Calculated properties

ThMgAsN (P4/nmm, No. 129) by r2SCAN meta-GGA → net magnetization 0.0 μ_B/atom
Bi₄Sc₂In₆Ga₄O₂₁ (Cm, No. 8) by r2SCAN meta-GGA → cell volume per atom 14 A^3/atom
1T-niobium disulfide (P-3m1, No. 164) by G0W0@r²SCAN → hot-electron lifetime at 2 eV (G0W0) 2.1 fs, hot-electron inelastic mean free path at 2 eV calculated with G0W0 0.7 nm, hot-electron inelastic mean free path at 5 eV calculated with G0W0 0.7 nm, G0W0 hole lifetime at 2 eV 7.1 fs, hot-hole inelastic mean free path λ_h at 2 eV from one-shot GW 3.3 nm
C15 CaAl₂ (Fd-3m, No. 227) by r2SCAN meta-GGA → r2SCAN resistivity of a square wire of width 8 nm at 300 K 27.1 uOhm cm, phonon-limited mass resistivity at 300 K 24.9 μΩ cm g/cm³
Ba₃PtS₂ (I4/mmm, No. 139) by r2SCAN meta-GGA → mass density 5.64 g/cm³, formation energy ΔE_cp relative to the most competing phases 50 meV per atom, cohesive energy 4.82 eV atom⁻¹
TaCuSi (I4/mmm, No. 139) by r2SCAN meta-GGA → formation energy per atom -0.4 eV atom⁻¹
ordered Cd₀.₅Zn₀.₅As₂ (P2₁/c, No. 14) by HSE06 hybrid DFT → calculated VBM–CBM gap 1.0 eV
ZnFeOF₃ (P2₁/m, No. 11) by r²SCAN+U → cell volume per atom 12 A^3/atom
barium metaniobate (Amm2, No. 38) by r²SCAN, of the electrons alone, at long wavelengths → birefringence 0.115, n 2.265
BaLa₄Si₃O₁₃ (P6₃, No. 173) by r2SCAN meta-GGA → mass density 5.38 g/cm³, formation energy ΔE_cp relative to the most competing phases -23 meV per atom, cohesive energy 6.81 eV atom⁻¹
TcRu5B12 (P-62m), spin-orbit: if heavy by isotropic Eliashberg theory in r²SCAN → T_c from the isotropic Eliashberg equations using r2SCAN with any SOC correction applied 0.0 K
Ti₄SiC₃ (P6₃/mmc, No. 194) by anisotropic Eliashberg theory in PBEsol → critical temperature within the anisotropic Migdal–Eliashberg formalism 0.6 K